Crystal  Symmetry  Method  Compression modulus [GPa]
Au3Se2TaTe2  #35  DFT-PBEsol  33
NbSe8TaY2  #5  DFT-PBEsol  68